First-principles data

nickel disulphide (NiS2) [No. 14], sheet, 2 layers; vdW-DF3-opt2; electron affinity: 4.82 eV
Ba2UMnO6 [No. 225]; DFT (PBEsol); formation energy: -2.82 eV per atom